Simulation summary

ordered Ga0.5Al0.5N (P3m1, no. 156) by PBE+D3(BJ) => calculated VBM–CBM gap 2.92 eV
Na (Im-3m, no. 229), at 2 gigapascals by LDA (VWN) => calculated VBM–CBM gap 0.00 eV; vs observed: Na (bcc, Im-3m) at ambient pressure: band gap 0 eV (a metal, no gap)